We ran HSE06 on r2SCAN geometries on an O atom (of a hydroxyl; neighbours Ga at 1.83 Å (which has 4 O), Zn at 2.01 Å (4 O); H at 0.975 Å; 0.97 Å from the defect) at interstitial H (charge -1; as a hydroxyl; nearest metals Ga at 2.3 Å, Zn at 2.4 Å, In at 2.6 Å, Zn at 2.9 Å and In at 3.0 Å) in low-density non-crystalline InGaZnO4 (mass density 4.75 g/cm³) (remark: such values missed their lab check; a learned potential made the glass; metals trap two of the electrons, and in HSE06 such forms are almost never as stable as charge +1; the sign means little, as η is near 1) and found that its C_Q(¹⁷O) is 5.30 MHz and its asymmetry parameter η of the electric field gradient tensor is 0.97.